DFT results

Within DD-PBE0 on HSE06 geometries, Ga on In's site next to Mo on In's site in bixbyite In2O3 (Ia-3) (charge +2, spin 1/2, on the In site with 6 O at a mean 2.19 Å and the In site with 6 O at a mean 2.19 Å, about C1 symmetry, nucleus: Mo with 6 O at 1.82 to 2.21 Å, part of the defect and with the most spin) (remark: transition-metal guests' couplings missed their lab check; the orbital term is left out, and may be large) is found to have an isotropic ⁹⁵Mo hyperfine coupling a of 96.7 MHz and a molybdenum-95 axial hyperfine coupling b (A∥ = a + 2b) of 35.0 MHz.